dipolar dissociation (DD) channel e⁻ + WCl(OH) → [OH]⁻ + [WCl]⁺ + e⁻ (gas phase) by r²SCAN-D4//ωB97X-D3(BJ) (remark: not checked against measurements; a ground state's spin is unsure) -> minimum energy thermochemically required for the reaction at 0 K 11.01 eV
two-atom system of uncharged K and Se in free space, lowest-energy state found, μ > 0 for Se(δ+) polarity by scalar-relativistic r²SCAN -> μ at 1.1 Å separation 0.03 D, μ at 1.2 Å separation -0.29 D, μ at 1.3 Å separation -0.33 D, μ at 1.4 Å separation 0.04 D, μ at 1.5 Å separation 0.42 D, μ at 1.6 Å separation -1.85 D
clean Cu(111), reaction [C5H9O2]* + Ru(tmm)(CO)3 → [C5H9O2]Ru(tmm)(CO)2* + CO (Ru(tmm)(CO)3 = tricarbonyl(trimethylenemethane)ruthenium) at a full inhibitor layer of pivalic acid (bound by tBuCOOH → C5H9O2* + ½ H2; 3.4 per nm²), in-plane cell area 1.48 nm², pressure of the gas 10 Pa by transition-state theory on rev-vdW-DF2//r²SCAN+rVV10 (remark: not checked against measurements; a higher saddle may lie on the way; an unconfirmed saddle; with estimated vibrations) -> log k (base 10, k in s⁻¹) for the surface reaction from the adsorbed state at 250 °C -15.0
germanium-I, Cu_Ge, most stable geometry for each charge state by r²SCAN (remark: the spin is unsure) -> charge-state transition level (2-/1-) referenced to the VBM 0.26 eV, ∂(ε(-1/-2) − E_VBM)/∂P 14 meV/GPa, pressure coefficient of the depth of the (-1/-2) charge transition level below the conduction band edge 32 meV/GPa [measured: Ge (Fd-3m): defect level above the valence band = 0.33 eV (for Cu, acceptor, second of three levels)]
[Ti(H2NSO3)(OH)3(H2O)2] (solvent: water), distorted octahedral, singlet, ligand bound by 1 amide N; ligand, in any protonation state: sulfamate by ωB97M-V/SMD//B3LYP-D4 with no outer waters -> Wiberg bond order from Ti to the ligand's amide N 0.19, WBI_min(Ti–OH) 1.00, greatest Wiberg bond index from Ti to a hydroxido ligand 1.09, smallest Wiberg bond order among the Ti–OH2 bonds 0.28, max Wiberg BO for Ti–aqua bonds 0.29
SrNi2Sb2 (I4/mmm), r2SCAN structure by LAK + Boltzmann transport with a constant relaxation time (remark: the same calculation in r2SCAN missed its lab check on Hall coefficients for a constant mean free path) -> weak-field ordinary Hall coefficient at 295 K with the magnetic field along the a axis 2.61 ×10⁻¹⁰ m³/C, ordinary weak-field Hall coefficient at 295 K with the field along the c axis (negative for electron-like carriers) -0.492 ×10⁻¹⁰ m³/C, low-field ordinary Hall constant at 295 K, averaged over field directions (positive if hole-like) 1.58 ×10⁻¹⁰ m³/C
amorphous InGaZnO_x (In/Ga/Zn molar ratio 1/2/1), In atom (neighbours O at 2.06, 2.10, 2.12, 2.16, 2.40 and 2.64 Å; nearest metal Ga at 3.18 Å; 4.85 Å from the defect) at an O vacancy (charge +1; the missing O was bonded to 1 In, 1 Ga and 1 Zn; nearest metals Ga at 1.9 Å, Zn at 2.0 Å, In at 2.9 Å, Ga at 3.1 Å and Ga at 3.2 Å) by HSE06 on r²SCAN geometries (remark: not checked against measurements; a learned potential made the glass; this method's Ga and In couplings were 30 to 70% too small in two measured radicals; the isotropic part lacks core polarization; this form is never the stable one in HSE06) -> isotropic hyperfine parameter a for In-115 67.1 MHz, ¹¹⁵In hyperfine coupling tensor principal component (smallest in magnitude) 64.9 MHz, ¹¹⁵In HFCC (intermediate-magnitude principal component) 65.4 MHz, A_max(¹¹⁵In) (hyperfine principal value of largest magnitude) 71.1 MHz
isolated Cu adatom on H-covered Ru(0001) (1 ML H, fcc sites) by transition-state theory on r²SCAN+rVV10 (remark: this method missed its lab check on barriers) -> surface-diffusion hop rate per path, lowest-barrier direction, 25 °C 1.1e+07 s⁻¹, surface-diffusion hop rate per path, lowest-barrier direction, 100 °C 1.3e+08 s⁻¹, surface-diffusion hop rate per path, lowest-barrier direction, 250 °C 2.3e+09 s⁻¹, surface-diffusion hop rate per path, lowest-barrier direction, 400 °C 1.1e+10 s⁻¹
hydroxylated monoclinic ZrO2 (-111) surface with a bridging OH density of 4.5 nm⁻², reaction [C4H9S]* + MoCl5 → Cl* + [C4H9S]MoCl4 at a full inhibitor layer of butanethiol (bound by BuSH + OH* → C4H9S* + H2O; 3.0 per nm²), less one molecule per cell,, in-plane cell area 1.33 nm², pressure of the gas 10 Pa by transition-state theory on r²SCAN+rVV10 (remark: not checked against measurements; no saddle was found; the products lie above the transition state; with estimated vibrations) -> log10 of the fraction of impinging molecules that react at 400 °C 0.0
Hf_Si in PtSi(011) (Si termination, depth 5.1 Å), lattice parameters b < a < c by r²SCAN+rVV10 on rescaled rev-vdW-DF2 geometries (remark: the same calculation in rev-vdW-DF2 missed its lab check on pure metals) -> ΔE_sub (Hf from Hf(s), Si to Si(s)) 0.13 eV
amorphous In-Ga-Zn oxide (In:Ga:Zn = 4:2:3), O atom (bonded to 2 In and 1 Ga at 1.84 to 2.14 Å), defect-free, quenched sample 2 by r²SCAN (remark: such values missed their lab check; a learned potential made the glass; the sign means little, as η is near 1) -> NQCC C_Q for ¹⁷O -3.36 MHz, electric field gradient asymmetry parameter 0.90
reaction Rh(Me-amd)(CO)2* → Rh(CO)2* + Me-amd* on Rh(111), Me-amd: N,N'-dimethylacetamidinate by rev-vdW-DF2 (remark: this method missed its lab check) -> activation energy (Ea) relative to the adsorbed reactant state 0.27 eV, saddle-point energy with respect to the gaseous reactant -3.29 eV
third intermediate in the aqueous cleavage of the Si-O bond of Si(OH)F2-OH by F⁻, 3 further explicit waters, etchant at 1 mol/L, associative path; at this point: adduct by B3LYP-D4/C-PCM -> distance between the central Si and the leaving O 2.042 Å
Cl-terminated Si(001)-(2×1), neutral Te atom on Si's site, 2.36 nm² surface cell by RPBE//r²SCAN+rVV10 (remark: r2SCAN+rVV10 missed its lab check) -> ΔE(9→2), negative when favorable -0.36 eV, E_seg(9→3), inter-row site, negative = favourable -0.06 eV, fourth-layer segregation energy between the dimer rows, referenced to the ninth layer, negative if favourable -0.15 eV, ΔE_seg (L9 → L4, sub-dimer-row site), <0 favourable 0.00 eV, ΔE_seg (L9 → L6), <0 favourable 0.02 eV, segregation energy from the ninth atomic layer to the top atomic layer, with that site's Cl gone to the gas as ½ Cl2 (negative if favourable) -0.28 eV
amorphous-phase InGaZnO4, O atom (bonded to 2 In, 1 Ga and 1 Zn; 3.46 Å from the defect) at an O vacancy holding one H (charge -1; as H on metal; the missing O was bonded to 2 In, 1 Ga and 1 Zn; nearest metals In at 1.6 Å, In at 2.0 Å, Zn at 2.2 Å, Ga at 3.3 Å and Ga at 3.4 Å) by r²SCAN (remark: not checked against measurements; a learned potential made the glass; metals trap two of the electrons, and in HSE06 such forms are almost never as stable as charge +1; without the cell's charged background, about 0.2 eV higher per unit of positive charge; with the core hole its sign may differ) -> initial-state O 1s core-level binding energy shift relative to the O average in the defect-free film -0.30 eV, initial-state contribution to the O 1s binding energy shift, referenced to the same atom with no defect present -0.24 eV
two-atom system of uncharged Kr and I in free space, lowest state identified, atoms colliding head-on, vs. initial relative kinetic energy by scalar-relativistic Hartree-Fock (remark: not checked against measurements) -> turning-point distance for a collision energy of 1000 eV 0.695 Å, turning-point distance for a collision energy of 3000 eV 0.4861 Å
monoclinic hafnia, Ta_Hf, charge 0, spin 1/2, about C1 symmetry, nucleus: Ta with 7 O at 2.01 to 2.22 Å, part of the defect and with the most spin by PBEsol on HSE06 geometries (remark: transition-metal guests' couplings missed their lab check; the orbital term is left out, and may be large; the isotropic part lacks core polarization) -> A_dip(¹⁸¹Ta) (A∥ = A_iso + 2A_dip) 62.6 MHz
the reaction (Cp)* → cyclo[CCHCHCHCH]* + H* on Ir(111) by r²SCAN+rVV10//rev-vdW-DF2 (remark: the same calculation in rev-vdW-DF2 missed its lab check) -> activation energy (Ea) relative to the adsorbed reactant state 1.15 eV
wurtzite ZnO (P63mc), Se on O's site, charge +1, spin 1/2, about C1 symmetry, nucleus: Zn with 3 O at 1.93 to 1.95 Å and 1 Se at 2.39 Å, 2.39 Å from the atom with the most spin by HSE -> ⁶⁷Zn quadrupolar coupling constant CQ 30.2 MHz, asymmetry parameter η 0.37, net spin within the atom's Voronoi cell 0.023 electrons, local s-channel spin population (PAW-sphere projection) -0.003 electrons, site-projected net spin of p character (PAW sphere) 0.003 electrons, integrated d spin density inside the atomic PAW sphere 0.015 electrons
a shorted capacitor of polar (Pca21) Hf0.5Zr0.5O2 (001) between W(110) electrodes, 8 cation planes thick, ordered alloy, bcc W strained to fit the film, abrupt single-domain model, polarization counted from cubic fluorite, with 1/2 O removed and 1/2 N added for each outermost cation at its top interface, polarized toward the top interface by PBEsol on r²SCAN+rVV10 geometries (remark: the same calculation in HSE06 missed its lab check) -> electron Schottky barrier height with polarization pointing away from the interface 1.27 eV, electron Schottky barrier height with polarization pointing toward the interface 1.01 eV, hole Schottky barrier height with polarization pointing away from the interface 2.78 eV, hole barrier height for polarization directed toward the interface 3.04 eV
gaseous ozone (O3), O atom (bonded to O; one of 2 alike), molecule in vacuo by r²SCAN on r²SCAN+rVV10 geometries -> Q_Bader of O (ground state) -0.10 e, net Bader charge of the core-ionized oxygen atom, core-hole charge included 0.10 e
TaN(001)/a-Al2O3/TaN(001) stack with 4.8 extra O atoms per nm², O atom (bonded to 3 Al at 1.81 to 1.82 Å; 3.7 Å into the amorphous Al2O3 from the electrode's outer plane) in a stack by LAK ΔSCF on r²SCAN geometries (remark: atoms' shifts narrowly missed their lab check; one small model of the interface; the stack has a lower, rebuilt form; the shift's zero is unsure by a few tenths of an eV) -> O 1s binding energy shift relative to the average in amorphous Al2O3 at 3 to 5.5 Å from the metal 0.46 eV
thermally activated (plasma-free) ALD of WSi2 on tetragonal WSi2(112) with Si termination, half-cycles in the order WCl5, Si3H8, doses: 10 Pa for 2 s then 100 Pa for 10 s, with 5 s purges by a mean-field microkinetic model on RPBE//rev-vdW-DF2 (worse than guessing on published processes) (remark: this model missed its lab check; some by-products' volatility is assumed; saturation is unsure, as dense layers rebuild the surface; no growth of WSi2; that may be false, as this functional puts deposition too far uphill) -> net GPC (Si, 300 °C) -0.15 atoms/nm², net GPC (W, 300 °C) -0.072 atoms/nm²
β-gallium(III) oxide (C2/m, monoclinic), C_O–Ge_Ga, charge -1, on the O site with 4 Ga at 1.87 to 2.07 Å and the Ga site with 4 O at 1.84 to 1.87 Å, atom: Ge with 3 O at 1.81 to 1.83 Å and 1 C at 1.82 Å, part of the defect by r²SCAN -> QTAIM atomic charge of Ge in the ground state 2.09 e